Computed values

Within PBEsol at r2SCAN's lattice, the V(B)–C(As) complex in cubic boron arsenide (F-43m) (charge -1, C3v symmetry) (remark: the ground state's spin is unsure; another spin is lower in r2SCAN) is found to have a mean distance from C to 3 B neighbours (for the defect's C, 64-site cell, one k-point) of 1.622 Å.